[r2SCAN+rVV10] Cs2RbLaBr6 [P21/c]: d_NN(La–Br) = 2.92 angstrom, d_NN(Rb–Br) = 3.29 angstrom, d_NN(Cs–Br) = 3.59 angstrom
[r2SCAN+rVV10] ZnY6Te2 [Pnma]: d_NN(Y–Zn) = 2.97 angstrom, d_NN(Y–Te) = 3.08 angstrom
[DFT-r2SCAN] Cu4YSrBaO8 [Amm2]: d_NN(Cu–O) = 1.81 angstrom, d_NN(Y–O) = 2.37 angstrom, d_NN(Ba–O) = 2.72 angstrom, d_NN(Sr–O) = 2.72 angstrom
[DFT-r2SCAN] MnSc2Si3 [P63/mmc]: d_NN(Mn–Si) = 2.48 angstrom, d_NN(Sc–Si) = 2.85 angstrom
[DFT-r2SCAN] TlCaBiO4 [Imma]: d_NN(Ca–O) = 2.25 angstrom, d_NN(Tl–O) = 2.30 angstrom, d_NN(Bi–O) = 2.38 angstrom
[DFT-r2SCAN] ZnMg30CaO32 [P4/mmm]: d_NN(Mg–O) = 2.01 angstrom, d_NN(Zn–O) = 2.01 angstrom, d_NN(Ca–O) = 2.21 angstrom
[DFT-r2SCAN] Cu3Mg2Sc3 [Immm]: d_NN(Mg–Cu) = 2.70 angstrom, d_NN(Sc–Cu) = 2.73 angstrom
[DFT-r2SCAN] AgCuYLa [P4mm]: d_NN(Y–Cu) = 2.97 angstrom, d_NN(Y–Ag) = 3.09 angstrom, d_NN(La–Cu) = 3.21 angstrom
[DFT-r2SCAN] Ce3NpZr2N6 [C2/m]: d_NN(Zr–N) = 2.31 angstrom, d_NN(Np–N) = 2.38 angstrom, d_NN(Ce–N) = 2.49 angstrom
[DFT-r2SCAN] SrB2S4 [Cc]: d_NN(B–S) = 1.78 angstrom, d_NN(Sr–S) = 3.09 angstrom
[DFT-r2SCAN] CdCa2N2 [I4/mmm]: d_NN(Cd–N) = 2.05 angstrom, d_NN(Ca–N) = 2.39 angstrom
[DFT-r2SCAN] AlCeCO [R-3m]: d_NN(Al–O) = 1.81 angstrom, d_NN(Al–C) = 2.16 angstrom, d_NN(Ce–O) = 2.35 angstrom, d_NN(Ce–C) = 2.67 angstrom